| crystal | space group | system | method | remark | result |
|---|---|---|---|---|---|
| CsSbH2Cl8 | P-1 | H vacancy | DFT-HSE06 | - | (+1/0) charge transition level above the VBM 1.84 eV; (+1/0) charge transition level below the CBM 1.56 eV; (0/-1) charge transition level above the VBM 2.29 eV; (0/-1) charge transition level below the CBM 1.11 eV |
| Sr6ZnN | C2/m | - | r2SCAN+rVV10 | - | V/N 39 Å^3/atom |
| Ca5Sn2As6 | Pbam | Sn on As's site, site 4g at 0.13 0.8 0, in the growth that favours it most | r2SCAN+rVV10 with HSE06 band edges | - | ΔHf (EF = E_VBM + Eg/2) 0.80 eV |
| (MgxPd1−x)2Si (x = 0.619) | Fm-3m | random substitutional alloy | DFT-r2SCAN | The cell didn't keep the structure that is given, since its atoms moved up to 1.2 Å from their sites, so its values are those of a distorted form | ⟨Mg–Si⟩ bond length 2.76 Å; ⟨Pd–Si⟩ bond length 2.60 Å |
| scandium indium telluride ScInTe3 | Cmc21 | zirconium atom occupying a scandium lattice site | DFT-HSE06 | - | (+1/0) charge transition level above the VBM 0.70 eV; (+1/0) charge transition level below the CBM 0.46 eV |
| half-Heusler TiCoAs(111) surface | F-43m | outermost layer Ti, subsurface Co, from the bulk band edges | DFT-r2SCAN | - | ionization energy 4.1 eV |
| berthierite (FeSb2S4) | Pnma | (102) surface, ending in Sb over S, from the bulk band edges | DFT-HSE06 | - | electron affinity χ 3.8 eV |
| Ca2YW2O8(AsO4) | I41/a | (116) surface, ending in O over O, O and O, from the bulk band edges | DFT-HSE06 | - | electron affinity χ 3.3 eV |
| Ti3P | P42/n | - | DFT-r2SCAN | - | V/N 15 Å^3/atom |
| 2H-WS2 | P63/mmc | selenium atom occupying a sulfur lattice site, in the growth that favours it most | r2SCAN+rVV10 with HSE06 band edges | - | E_form at the VBM (q = 0) 0.02 eV |
| InCrF6 | R-3 | (01-12) surface, ending in F over 2 F | r2SCAN+U | - | shift of the outer F atoms toward the vacuum, relative to the slab midplane -0.01 Å |
| TeSO4 | Ima2 | O vacancy, site 8c at 0.07 0.64 0.5, in the growth that favours it most | r2SCAN with HSE06 band edges | By its imaginary polar vibration the perfect crystal would distort at 0 K, and these numbers are for the undistorted form | E_form at the VBM (q = +2) -2.52 eV; E_form at the VBM (q = +1) -0.90 eV; E_form at the VBM (q = 0) 1.01 eV; E_form at the VBM (q = -1) 3.75 eV; E_form at the VBM (q = -2) 6.58 eV |
| SrIr | Cmcm | (010) surface, ending in Sr over Ir | DFT-r2SCAN | - | vacuum work function 2.4 eV |
| Sr3BN3 | P4/mmm | lithium atom occupying a strontium lattice site, site 2h at 0.5 0.5 0.29, in the growth that favours it most | r2SCAN with HSE06 band edges | further charges may be stable | E_form at the VBM (q = 0) 1.52 eV; E_form at the VBM (q = -1) 1.70 eV |
| strontium rhodium tin antimonide Sr2Rh4Sn3Sb | P-4m2 | (100)-oriented surface, outermost layer SrRh2SnSb, subsurface SrRh2Sn2 | DFT-r2SCAN | - | vacuum work function 3.8 eV |
| Ba-Ca-Sn compound BaCaSn3 | Cmce | (100)-oriented surface, outermost layer 2 Ca, subsurface Ba | DFT-r2SCAN | - | vacuum work function 2.0 eV |